iridium tungsten oxide (IrWO₅) in Amm2, orthorhombic, F atom occupying an O lattice site (FO) (next to 2 Ir and 1 W), 1 in 20
functional: r2SCAN-L
remark: doubtful: it includes the strain energy of another functional's geometry
ΔE_sub: 0.04 eV

Ca₂Rh₃Al intermetallic in R3̄m, rhombohedral, In atom occupying an Al lattice site (InAl), 1 in 4
functional: DFT (r2SCAN)
ΔE_sub: 0.75 eV

layered hexagonal MgMoN₂, Ru atom occupying a Mg lattice site (RuMg), 1 in 8
functional: MACE-MPA-0+D3(BJ) (machine-learned potential)
ΔE_sub: 3.68 eV

scandium aluminum nitride (Sc₂AlN₃) in Pmmn, orthorhombic, In atom occupying a Sc lattice site (InSc) (site 2 of 2), 1 in 16
functional: DFT (r2SCAN)
ΔE_sub: 4.89 eV

GeSi₅ in P2, monoclinic, In atom occupying a Ge lattice site (InGe), 1 in 8
functional: AM05
remark: doubtful: it includes the strain energy of another functional's geometry
ΔE_sub: 1.26 eV

Mo6CoAg in Pm-3, In substituting for Ag, 1 in 4
functional: hybrid DFT (HSE06)
remark: doubtful
ΔE_sub: -1.24 eV

cadmium zinc oxide (CdZnO₂) in Cmmm, orthorhombic, In atom occupying a Cd lattice site (InCd), 1 in 8
functional: hybrid DFT (HSE06)
remark: doubtful: it includes the strain energy of another functional's geometry
ΔE_sub: -0.56 eV

lead tin mercury telluride (Pb₃Sn₂HgTe₆) in P1̄, triclinic, Bi atom occupying a Te lattice site (BiTe) (next to 3 Pb and 3 Sn), 1 in 18
functional: hybrid DFT (HSE06)
remark: doubtful: it includes the strain energy of another functional's geometry
ΔE_sub: 1.31 eV

Y2IrSi in C2, Ag substituting for Ir, 1 in 7
functional: DFT-PBEsol
ΔE_sub: 1.19 eV

Hf₄ZrS₅Se₅ in P3m1, trigonal, I atom occupying a S lattice site (IS) (site 2 of 5), 1 in 15
functional: DFT (LDA)
remark: doubtful: it includes the strain energy of another functional's geometry
ΔE_sub: 0.56 eV

WSTe in P6̄m2, hexagonal, P atom occupying a Te lattice site (PTe), 1 in 8
functional: rVV10
ΔE_sub: -0.09 eV

chalcopyrite CuAlS2 in I-42d, V substituting for Cu, 1 in 10
functional: r2SCAN+rVV10
ΔE_sub: 0.98 eV

TiCoAl intermetallic in I4mm, tetragonal, Zr atom occupying a Ti lattice site (ZrTi), 1 in 9
functional: TM
remark: doubtful: it includes the strain energy of another functional's geometry
ΔE_sub: 0.34 eV

PdNb2S6 in C2/m, Mo substituting for Nb, 1 in 6
functional: DFT (LDA)
remark: doubtful: it includes the strain energy of another functional's geometry
ΔE_sub: 1.37 eV

MgSc₄Ag₅ intermetallic in P4/mmm, tetragonal, Y atom occupying a Sc lattice site (YSc) (site 2 of 2), 1 in 16
functional: DFT-PBEsol
ΔE_sub: 0.04 eV

Sr2MgIn3Al4 in P-4m2, Sn substituting for Al (site 1 of 3), 1 in 16
functional: DFT (r2SCAN)
ΔE_sub: 0.18 eV

Sc4RuCu2Ga in R-3m, Si substituting for Ga, 1 in 4
functional: hybrid DFT (HSE06)
ΔE_sub: -0.23 eV

MgAl₂GeN₄ in Pm, monoclinic, As atom occupying a N lattice site (AsN) (next to 1 Al, 1 Ge and 2 Mg), 1 in 16
functional: DFT (r2SCAN)
remark: doubtful
ΔE_sub: 4.89 eV

rhombohedral Bi2Se3 in R-3m, Sc substituting for Bi, 1 in 14
functional: rev-vdW-DF2
remark: doubtful: it includes the strain energy of another functional's geometry
ΔE_sub: -3.32 eV

V₂GaC MAX phase, Br atom occupying a C lattice site (Br_C), 1 in 8
functional: r2SCAN+D3(BJ)
ΔE_sub: 5.67 eV

Cr3Si-type V₃Pt, W atom occupying a Pt lattice site (W_Pt), 1 in 8
functional: vdW-DF2
ΔE_sub: 0.84 eV

Mg2ZrPt9 in P4/mmm, Zn substituting for Pt (site 1 of 4), 1 in 18
functional: MACE-MPA-0 (machine-learned potential)
ΔE_sub: 0.42 eV

Ta3Pd in Pm-3n, Au substituting for Pd, 1 in 8
functional: hybrid DFT (HSE06)
ΔE_sub: 0.71 eV

Cd3ZnSe2Te2 in Pmm2, In substituting for Cd (site 1 of 3), 1 in 12
functional: DFT (LDA)
remark: doubtful: it includes the strain energy of another functional's geometry
ΔE_sub: 0.81 eV

PdTe2 in P-3m1, Au substituting for Pd, 1 in 9
functional: DFT-PBEsol
ΔE_sub: 0.86 eV

KICl2 in R-3m, Te substituting for I, 1 in 7
functional: hybrid DFT (HSE06)
remark: doubtful: it includes the strain energy of another functional's geometry
ΔE_sub: 1.19 eV

hafnium niobium molybdenum nitride (Hf₃NbMo₂N₆) in R3, rhombohedral, W atom occupying a Hf lattice site (WHf) (site 3 of 3), 1 in 12
functional: DFT-PBEsol
remark: doubtful
ΔE_sub: 2.20 eV

Sr₂MgAu₄In₃ intermetallic in C222, orthorhombic, Cd atom occupying an Au lattice site (CdAu) (site 1 of 3), 1 in 12
functional: vdW-DF-C09
remark: doubtful: it includes the strain energy of another functional's geometry
ΔE_sub: 0.28 eV

yttrium iridium silicide (YIr₂Si₂) in Cmme, orthorhombic, Zr atom occupying an Y lattice site (ZrY), 1 in 6
functional: optB88-vdW
remark: doubtful: it includes the strain energy of another functional's geometry
ΔE_sub: 0.77 eV

TaMo₇ intermetallic in R3̄m, rhombohedral, vanadium atom occupying a Mo lattice site (site 2 of 4), 1 in 28
functional: PET-MAD-S 1.6 (machine-learned potential)
ΔE_sub: -0.42 eV

rhodium tungsten oxide (Rh₂WO₆) in P4₂/mnm, tetragonal, Cr atom occupying a W lattice site (CrW), 1 in 4
functional: MS0
remark: doubtful: it includes the strain energy of another functional's geometry
ΔE_sub: 1.21 eV

MoReS3Se in Pmm2, Ga substituting for Re (next to 4 S and 2 Se), 1 in 4
functional: MACE-MPA-0 (machine-learned potential)
remark: doubtful: it includes the strain energy of another functional's geometry
ΔE_sub: 1.79 eV